Calculated properties

Formula & Symmetry & Case & experiment & Method & Remark & Result \\
\hline
In3GaN4 & P-43m & - & - & PBE & doubtful: it includes the strain energy of another functional's geometry & excess enthalpy over a mechanical mixture of F-43m InN and F-43m GaN 25.06 meV per atom \\
In2S2Se & C2 & - & - & rev-vdW-DF2 & - & V/N 24 Å³ per atom \\
CdHgZnTe3 & P1 & - & - & PBEsol & - & mean separation ⟨d⟩ between mercury and its 4 closest neighbors 2.814 Å \\
CoPdGe2(001) surface & P2_1 & 14.6 Å film & - & LDA & - & WF 4.7 eV \\
VNbC2(11-20) surface & P-6m2 & 4.5 Å film & - & r²SCAN & - & D(E) averaged from about 0.2 eV below to about 0.2 eV above EF 0.684 states/eV per atom \\
Sn2PtSSe5 & Cm & - & - & PBE+D3(BJ) & - & directionally averaged hole effective mass (harmonic mean) 0.225 m_0 \\
zinc blende gallium(III) nitride(110) surface & F-43m & 11.1 Å film & bulk GaN (cubic, F-43m): band gap 3.3 eV & HSE06@PBE & - & calculated energy gap 2.8 eV \\
ZrTi4N5 & R-3m & B substituting for N (site 1 of 3), 20% B & - & LDA & - & D(E) averaged from about 0.4 eV below to about 0.4 eV above EF 0.378 states/eV per atom \\
Ti2InC MAX phase(11-20) surface & - & 7.8 Å film & - & PBEsol & - & D(E) averaged from about 0.2 eV below to about 0.2 eV above EF 0.859 states/eV per atom \\
Mo2N & R-3m & (11-20) surface, 5.8 Å film & - & PBEsol & - & D(E) averaged from about 0.2 eV below to about 0.2 eV above EF 0.701 states/eV per atom \\
Pt2Al3 & P-3m1 & under -0.8% of biaxial strain in the (0001) plane & - & PBEsol & - & D(E) averaged from about 0.4 eV below to about 0.4 eV above EF 0.186 states/eV per atom \\
thorium monoantimonide (ThSb) & Fm-3m & (001) slab, 9.4 Å film & - & PBEsol & - & WF 3.3 eV \\
Al2NP & R3m & (11-20) surface, 8.6 Å film & - & PW91 & - & E_surf 0.5 J/m² \\
B2 CoFe & Pm-3m & (110) surface, 16.1 Å film & - & r²SCAN & - & DOS(EF) 0.343 states/eV per atom; spin polarization near EF -31.84 %; largest single-site spin moment (m_max) 3.153 μ_B \\
cubic stannic oxide(001) surface & Pa-3 & 10.2 Å film & SnO2 (P42/mnm): ionisation energy 7.9 eV & RPBE & - & E_vac − E_VBM 7.2 eV \\
calcium nitride hydride (Ca2NH) & P-3m1 & (11-20) slab, 10.4 Å film & - & HSE06@PBE & - & E_vac − E_VBM 3.2 eV \\